* a-InGaO (In:Ga = 2:1), In atom (bonded to 5 O; 3.66 Å from the defect) at interstitial H (charge -1; as a hydroxyl; nearest metals In at 2.5 Å, In at 2.7 Å, In at 2.7 Å, In at 2.7 Å and In at 2.8 Å): DFT-r2SCAN (remark: such values missed their lab check, which had only other elements; a learned potential made the glass; metals trap two of the electrons, and in HSE06 such forms are almost never as stable as charge +1; includes a lasting rearrangement of the glass; the sign means little, as η is near 1) quadrupole coupling C_Q of ¹¹⁵In 196 MHz, field-gradient asymmetry η 0.99
* amorphous In-Zn oxide (In:Zn = 5:1), In atom (bonded to 5 O at 2.07 to 2.20 Å), defect-free, quenched sample 4: HSE06 on r2SCAN geometries (remark: such values missed their lab check, which had only other elements; a learned potential made the glass) quadrupole coupling C_Q of ¹¹⁵In -139 MHz
* amorphous In-Zn oxide (In:Zn = 2:1), In atom (bonded to 5 O and 1 H; to 6 O without the defect; 2.08 Å from the defect) at an O vacancy holding one H (charge +1; as H on metal; the missing O was bonded to 3 In and 1 Zn; nearest metals In at 2.0 Å, Zn at 2.2 Å, In at 2.2 Å, In at 2.7 Å and Zn at 3.3 Å): DFT-r2SCAN (remark: such values missed their lab check, which had only other elements; a learned potential made the glass) quadrupole coupling C_Q of ¹¹⁵In 147 MHz, field-gradient asymmetry η 0.39
* a-InGaZnO (In:Ga:Zn = 2:1:3), In atom (bonded to 6 O; 3.79 Å from the defect) at an O vacancy holding one H (charge -1; as H on metal; the missing O was bonded to 1 In, 1 Ga and 1 Zn; nearest metals Zn at 1.7 Å, Ga at 1.7 Å, In at 2.3 Å, In at 2.8 Å and Zn at 3.2 Å): HSE06 on r2SCAN geometries (remark: such values missed their lab check, which had only other elements; a learned potential made the glass; it may ionize in a larger cell; metals trap two of the electrons, and in HSE06 such forms are almost never as stable as charge +1; the sign means little, as η is near 1) quadrupole coupling C_Q of ¹¹⁵In 226 MHz
* a-InGaO (In:Ga = 1:1), In atom (bonded to 6 O; to 5 O without the defect; 3.73 Å from the defect) at interstitial H (charge -1; as a hydroxyl; nearest metals Ga at 2.6 Å, In at 2.6 Å, In at 2.6 Å, Ga at 3.1 Å and In at 3.2 Å): HSE06 on r2SCAN geometries (remark: such values missed their lab check, which had only other elements; a learned potential made the glass; it may ionize in a larger cell; metals trap two of the electrons, and in HSE06 such forms are almost never as stable as charge +1; includes a lasting rearrangement of the glass) quadrupole coupling C_Q of ¹¹⁵In 406 MHz